Crystal; System; Theory; Remark; Result
α-cristobalite SiO2(101) surface with a single-silanol density of 4.9 nm⁻²; "reaction O-InMe2* + O3 → O-InMe(CH2-OOOH)* (oxidant's insertion; following O-H* + InMe3 → O-InMe2* + CH4; the grafted In is bonded to one O and one OH of the surface), 1.63 nm² surface cell"; rev-vdW-DF2//r2SCAN+rVV10; "not checked against measurements; an electron probably moves on adsorption; one determinant describes ozone poorly; the surface has already gained unpaired spins"; "Ea (relative to the adsorbed state) 0.84 eV; overall kinetic barrier (largest cumulative energy climb between any state and a later one) 0.84 eV"
chlorine-passivated silicon (001) surface with 2×1 periodicity; "reaction H2(g) + Cl* → H* + HCl(g) (exchange with a surface group; the two bonds swap partners) at a surface Si atom, 2.36 nm² surface cell"; r2SCAN+rVV10; not checked against measurements; "Ea (relative to the adsorbed state) 1.99 eV; transition-state energy relative to the separated reactants 1.96 eV; barrier for the back reaction of the adsorbed products 1.32 eV"